CrSe<sub>3</sub>Zr (#148) was studied in r²SCAN, where its log moment slope with log volume equals 0.25 and its hydrostatic bulk modulus equals 71.6 GPa.
NSc<sub>2</sub> (#166) was studied in r²SCAN, where its log moment slope with log volume equals 0.95 and its hydrostatic bulk modulus equals 102 GPa.
Within r²SCAN, FNiSb (#59) is found to have a log moment slope with log volume of 7.59 and a hydrostatic bulk modulus of 101 GPa.
Sc2Cr4Si3C3 (C2/c) was studied in r²SCAN, where its log moment slope with log volume equals 3.59 and its hydrostatic bulk modulus equals 140 GPa.
Within r²SCAN, Hf3VC2As2 (P3m1) is found to have a log moment slope with log volume of 7.48 and a hydrostatic bulk modulus of 166 GPa.
Within r²SCAN, AuCa<sub>2</sub>Rh<sub>3</sub> (#166) is found to have a log moment slope with log volume of 5.37 and a hydrostatic bulk modulus of 123 GPa.
AlFe<sub>4</sub>Pt<sub>5</sub> (#123) was studied in r²SCAN, where its log moment slope with log volume equals 0.33 and its hydrostatic bulk modulus equals 214 GPa.
Within r2SCAN+rVV10, BFeY (#129) is found to have a log moment slope with log volume of 0.43 and a hydrostatic bulk modulus of 86.2 GPa.